Crystal & Symmetry & Functional & Density of electronic states g(E) within roughly 0.4 eV on either side of the Fermi level [states/eV per atom] \\
\hline
Sc$_{3}$RhAu$_{2}$ & P4/mmm, #123 & DFT-PBEsol & 0.722 \\